According to DFT (PBEsol), the (11-20) surface plane of Li-Ba-Bi compound LiBaBi (P6₃/mmc) (12.4 Å thick film) has an ionization potential of 3.22 eV.

According to HSE06+D3(BJ), a sheet of SnTe2 (R-3m) (2 layers) has a computed band-gap energy of 0.00 eV.

At the DFT-LDA level, AlB2-type Zn₂Sc (11-20) (4.3 Å thick film) shows a density of electronic states g(E) within roughly 0.2 eV on either side of the Fermi level of 1.218 states/eV per atom.

At the r2SCAN meta-GGA level, the V(Pd)⁰ defect (site 2 of 5) in Zr-Pd-In compound ZrPd₁₄In (P4/mmm) (relative to the pure elements, supercell of 32 atoms) shows a formation energy of 1.11 eV.